Computed values

HfZr₂N₃ (I4/mmm) by PBEsol -> shear modulus 164 GPa, modulus of elasticity 410 GPa
InHf₄S₈ (R3m) by r²SCAN -> shear modulus 17 GPa, modulus of elasticity 41 GPa
Y₃IrTe₂ (C2/m) by r²SCAN -> shear modulus 31 GPa, modulus of elasticity 80 GPa
Mn₂Co₂Al (I4/mmm) by r²SCAN -> shear modulus 93 GPa, modulus of elasticity 226 GPa
Al(NH3)(NH2)F2 (Pc) by r2SCAN+rVV10 -> shear modulus 43 GPa, modulus of elasticity 106 GPa
Sn(PO4)F (C2/c) by r²SCAN -> shear modulus 36 GPa, modulus of elasticity 93 GPa
Hf2Nb3Al2Si2 (Pnma) by r²SCAN -> shear modulus 103 GPa, modulus of elasticity 255 GPa
MgCdHfS₄ (Imma) by r2SCAN+rVV10 -> shear modulus 25 GPa, modulus of elasticity 67 GPa
K₄(HNO₃)₃(NO₃)₄ (P1) by r2SCAN+rVV10 -> shear modulus 5 GPa, modulus of elasticity 13 GPa
Na2Te2O7 (Imma) by r²SCAN -> shear modulus 81 GPa, modulus of elasticity 196 GPa
Li₇AsO₂ (Fd3̄m) by r²SCAN -> shear modulus 37 GPa, modulus of elasticity 92 GPa
Sc₂Re₃Os (P6₃/mmc) by r²SCAN -> shear modulus 73 GPa, modulus of elasticity 200 GPa
K₂Nb₅O₈ (P4/mmm) by r²SCAN -> shear modulus 87 GPa, modulus of elasticity 210 GPa
Zr₃ReN₆ (Cmc2₁) by r²SCAN -> shear modulus 80 GPa, modulus of elasticity 209 GPa
InGa₂AlO₆ (Pna2₁) by r2SCAN+rVV10 -> shear modulus 66 GPa, modulus of elasticity 175 GPa
SiAs (silicon monoarsenide) (P6₃/mmc) by r²SCAN -> shear modulus 21 GPa, modulus of elasticity 50 GPa
Ni13Pd4Zn2In5N4 (P4/mmm) by r²SCAN -> shear modulus 65 GPa, modulus of elasticity 174 GPa
SrBON (P2₁/c) by r²SCAN -> shear modulus 40 GPa, modulus of elasticity 103 GPa
tetragonal Na3SbS4 (P-421c) by r2SCAN+rVV10 -> shear modulus 11 GPa, modulus of elasticity 28 GPa
Co₃Ni₂Ge₃B (P6₃/mcm) by r²SCAN -> shear modulus 47 GPa, modulus of elasticity 128 GPa
AgAu2Sc2InO6 (C2/m) by r²SCAN -> shear modulus 41 GPa, modulus of elasticity 113 GPa
Ni₁₈ThO₂₀ (P4/nmm) by r2SCAN+U -> shear modulus 99 GPa, modulus of elasticity 255 GPa
Cs₃Ag₃Sb₂ (R3̄m) by r2SCAN+rVV10 -> shear modulus 8 GPa, modulus of elasticity 21 GPa
NaScZr₂N₄ (R3̄m) by r²SCAN -> shear modulus 99 GPa, modulus of elasticity 243 GPa